DFT results

cubic CsHgBr<sub>3</sub> (Pm-3m); DFT-PBEsol (remark: doubtful); mean density of states in a window of roughly ±0.2 eV centred on E<sub>F</sub> 0.149 states/eV per atom
cubic SrHfO<sub>3</sub> (Pm-3m), pressure: 20 GPa; rev-vdW-DF2; m<sub>e</sub>* 0.43 mₑ